First-principles data

h-BN, carbon–carbon complex (C(N)–C(N)), at the measured lattice, charge +1, spin 1/2, about C2v symmetry, nucleus: B with 2 N at 1.42 to 1.44 Å and 1 C at 1.54 Å, 1.54 Å from the atom with the most spin, mean of 2 alike
functional: HSE06
e²qQ/h for ¹¹B: 4.11 MHz
quadrupole asymmetry parameter: 0.10
Voronoi atomic spin population ρ: 0.006 electrons
s contribution to the site's PAW-sphere spin magnetisation: -0.002 electrons
PAW-sphere p spin population of the atom: -0.005 electrons